We ran HSE06 (relaxed in HSE06) on amorphous indium aluminum zinc oxide (In:Al:Zn = 3:1:2 in atomic ratio) with interstitial hydrogen (N = 154 atoms, sample 5, EF − E_CBM = 0, with respect to ½H2) (remark: a learned potential made the glass; not checked against measurements) and found that its formation energy at the most stable site (charge +1) is -0.95 eV, its formation energy at the most stable site (charge -1, counting only the hydride at -1) is 0.81 eV and its formation energy at the most stable site (charge -1, as a hydroxyl beside two trapped electrons) is 0.16 eV.